Al2O3 on As-terminated In0.5Ga0.5As(001), model's 4 Al atoms bonded to four O and one As in the amorphous Al2O3 in a stack | PBEsol on HSE06 geometries (remark: atoms' shifts narrowly missed their lab check; one small model of the interface; the alloy is an ordered stand-in; the frozen core made Al's shifts 12% off in test molecules) | mean initial-state Al 2p binding-energy shift (relative to the mean line inside the amorphous Al2O3) 0.22 eV | lowest initial-state Al 2p binding-energy shift (relative to the mean line inside the amorphous Al2O3) -0.01 eV | highest initial-state Al 2p binding-energy shift (relative to the mean line inside the amorphous Al2O3) 0.55 eV
Al₂O₃ on In₃GaZn₂O₈ (both amorphous), model's 5 Al atoms bonded to six O in the amorphous Al2O3 in a stack | PBEsol on HSE06 geometries (remark: atoms' shifts narrowly missed their lab check; one small model of the interface; the frozen core made Al's shifts 12% off in test molecules) | mean initial-state Al 2p binding-energy shift (relative to the mean line inside the amorphous Al2O3) 0.10 eV | lowest initial-state Al 2p binding-energy shift (relative to the mean line inside the amorphous Al2O3) -0.21 eV | highest initial-state Al 2p binding-energy shift (relative to the mean line inside the amorphous Al2O3) 0.58 eV
amorphous Al2O3 on amorphous InGaZn4O7, model's 21 Al atoms bonded to five O in the amorphous Al2O3 in a stack | PBEsol on HSE06 geometries (remark: atoms' shifts narrowly missed their lab check; one small model of the interface; the frozen core made Al's shifts 12% off in test molecules) | mean initial-state Al 2p binding-energy shift (relative to the mean line inside the amorphous Al2O3) 0.12 eV | lowest initial-state Al 2p binding-energy shift (relative to the mean line inside the amorphous Al2O3) -0.37 eV | highest initial-state Al 2p binding-energy shift (relative to the mean line inside the amorphous Al2O3) 0.37 eV
monoclinic HfO₂(001) film with Ti₃AlC(001) top and bottom electrodes, model's 6 Al atoms bonded to eight Ti and one Hf in the electrode in a stack | PBEsol on r²SCAN geometries (remark: atoms' shifts narrowly missed their lab check; one small model of the interface; the stack's own moments are left out; the frozen core made Al's shifts 12% off in test molecules) | mean initial-state Al 2p binding-energy shift (relative to the mean line inside the electrode) -0.23 eV | lowest initial-state Al 2p binding-energy shift (relative to the mean line inside the electrode) -0.38 eV | highest initial-state Al 2p binding-energy shift (relative to the mean line inside the electrode) 0.11 eV
amorphous Al₂O₃ film with Mo(110) top and bottom electrodes and 6.2 × 10¹⁴ cm⁻² of extra oxygen, model's 34 Al atoms bonded to five O in the amorphous Al2O3 in a stack | PBEsol on r²SCAN geometries (remark: atoms' shifts narrowly missed their lab check; one small model of the interface; the stack has a lower, rebuilt form; the shift's zero is unsure by a few tenths of an eV; the frozen core made Al's shifts 12% off in test molecules) | mean initial-state Al 2p binding-energy shift (relative to the mean line 3 to 5.5 Å from the metal in the amorphous Al2O3) 0.01 eV | lowest initial-state Al 2p binding-energy shift (relative to the mean line 3 to 5.5 Å from the metal in the amorphous Al2O3) -0.93 eV | highest initial-state Al 2p binding-energy shift (relative to the mean line 3 to 5.5 Å from the metal in the amorphous Al2O3) 0.64 eV
amorphous Al2O3 between TiN(001) electrodes, model's 5 Al atoms bonded to five O and one N in the amorphous Al2O3 in a stack | PBEsol on r²SCAN geometries (remark: atoms' shifts narrowly missed their lab check; one small model of the interface; the stack has a lower, rebuilt form; the shift's zero is unsure by a few tenths of an eV; the frozen core made Al's shifts 12% off in test molecules) | mean initial-state Al 2p binding-energy shift (relative to the mean line 3 to 5.5 Å from the metal in the amorphous Al2O3) 0.06 eV | lowest initial-state Al 2p binding-energy shift (relative to the mean line 3 to 5.5 Å from the metal in the amorphous Al2O3) -0.53 eV | highest initial-state Al 2p binding-energy shift (relative to the mean line 3 to 5.5 Å from the metal in the amorphous Al2O3) 0.59 eV
amorphous Al₂O₃ capacitor with TaN(001) electrodes and 4.8 excess O atoms per nm², model's 38 Al atoms bonded to four O in the amorphous Al2O3 in a stack | PBEsol on r²SCAN geometries (remark: atoms' shifts narrowly missed their lab check; one small model of the interface; the stack has a lower, rebuilt form; the shift's zero is unsure by a few tenths of an eV; the frozen core made Al's shifts 12% off in test molecules) | mean initial-state Al 2p binding-energy shift (relative to the mean line 3 to 5.5 Å from the metal in the amorphous Al2O3) -0.17 eV | lowest initial-state Al 2p binding-energy shift (relative to the mean line 3 to 5.5 Å from the metal in the amorphous Al2O3) -0.89 eV | highest initial-state Al 2p binding-energy shift (relative to the mean line 3 to 5.5 Å from the metal in the amorphous Al2O3) 0.52 eV
Al₂O₃ film on the Al₀.₂₅Ga₀.₇₅N(0001) substrate, model's 3 Al atoms bonded to six O in the amorphous Al2O3 in a stack | PBEsol on HSE06 geometries (remark: atoms' shifts narrowly missed their lab check; one small model of the interface; the glass has partly ordered; the frozen core made Al's shifts 12% off in test molecules; includes this model's interface dipole) | mean initial-state Al 2p binding-energy shift (relative to the mean line inside the Al0.25Ga0.75N) 0.33 eV | lowest initial-state Al 2p binding-energy shift (relative to the mean line inside the Al0.25Ga0.75N) 0.00 eV | highest initial-state Al 2p binding-energy shift (relative to the mean line inside the Al0.25Ga0.75N) 0.85 eV
orthorhombic HfO2(100) on amorphous Al2O3, model's 28 Al atoms bonded to four O in the amorphous Al2O3 in a stack | PBEsol on HSE06 geometries (remark: atoms' shifts narrowly missed their lab check; one small model of the interface; the frozen core made Al's shifts 12% off in test molecules) | mean initial-state Al 2p binding-energy shift (relative to the mean line inside the amorphous Al2O3) -0.02 eV | lowest initial-state Al 2p binding-energy shift (relative to the mean line inside the amorphous Al2O3) -0.65 eV | highest initial-state Al 2p binding-energy shift (relative to the mean line inside the amorphous Al2O3) 0.63 eV
Al₂O₃ on (001) germanium, model's 27 Al atoms bonded to five O in the amorphous Al2O3 in a stack | PBEsol on HSE06 geometries (remark: atoms' shifts narrowly missed their lab check; one small model of the interface; the frozen core made Al's shifts 12% off in test molecules) | mean initial-state Al 2p binding-energy shift (relative to the mean line inside the amorphous Al2O3) 0.06 eV | lowest initial-state Al 2p binding-energy shift (relative to the mean line inside the amorphous Al2O3) -1.05 eV | highest initial-state Al 2p binding-energy shift (relative to the mean line inside the amorphous Al2O3) 1.04 eV
Al2O3 on GaN(0001), model's 16 Al atoms bonded to four O in the amorphous Al2O3 in a stack | PBEsol on HSE06 geometries (remark: atoms' shifts narrowly missed their lab check; one small model of the interface; the glass has partly ordered; the frozen core made Al's shifts 12% off in test molecules) | mean initial-state Al 2p binding-energy shift (relative to the mean line inside the amorphous Al2O3) -0.15 eV | lowest initial-state Al 2p binding-energy shift (relative to the mean line inside the amorphous Al2O3) -0.64 eV | highest initial-state Al 2p binding-energy shift (relative to the mean line inside the amorphous Al2O3) 0.33 eV
non-crystalline Al₂O₃ on (112̄0)-oriented ZnO, model's 21 Al atoms bonded to five O in the amorphous Al2O3 in a stack | PBEsol on HSE06 geometries (remark: atoms' shifts narrowly missed their lab check; one small model of the interface; the frozen core made Al's shifts 12% off in test molecules) | mean initial-state Al 2p binding-energy shift (relative to the mean line inside the amorphous Al2O3) 0.02 eV | lowest initial-state Al 2p binding-energy shift (relative to the mean line inside the amorphous Al2O3) -0.58 eV | highest initial-state Al 2p binding-energy shift (relative to the mean line inside the amorphous Al2O3) 0.70 eV